* NaBa2O(BO3) in C2/c: G₀W₀@r2SCAN calculated Eg,dir − Eg (G0W0, no excitonic effects) 0.07 eV
* alpha-CsCl in Pm-3m: G₀W₀@r2SCAN calculated Eg,dir − Eg (G0W0, no excitonic effects) 0.00 eV
* CaAlB3O7 in Cmme: G₀W₀@r2SCAN calculated Eg,dir − Eg (G0W0, no excitonic effects) 0.00 eV
* LiSrF3 in Pm-3m: G₀W₀@r2SCAN calculated Eg,dir − Eg (G0W0, no excitonic effects) 0.08 eV
* LuYTaVO8 in I-4: G₀W₀@r2SCAN calculated Eg,dir − Eg (G0W0, no excitonic effects) 0.00 eV
* BeSiO3 in Ibca: G₀W₀@r2SCAN calculated Eg,dir − Eg (G0W0, no excitonic effects) 0.00 eV
* LaNb3O6 in Cm: G₀W₀@r2SCAN calculated Eg,dir − Eg (G0W0, no excitonic effects) 0.32 eV
* H2SiO2 in R-3m: G₀W₀@r2SCAN calculated Eg,dir − Eg (G0W0, no excitonic effects) 0.04 eV
* Ba2AsBr in R-3m: G₀W₀@r2SCAN calculated Eg,dir − Eg (G0W0, no excitonic effects) 0.00 eV
* SrAs2O6 in P-31m: G₀W₀@r2SCAN calculated Eg,dir − Eg (G0W0, no excitonic effects) 0.31 eV
* Ag3VS4 in P-43m: G₀W₀@r2SCAN calculated Eg,dir − Eg (G0W0, no excitonic effects) 0.19 eV
* TiP2S6 in Fdd2: G₀W₀@r2SCAN calculated Eg,dir − Eg (G0W0, no excitonic effects) 0.02 eV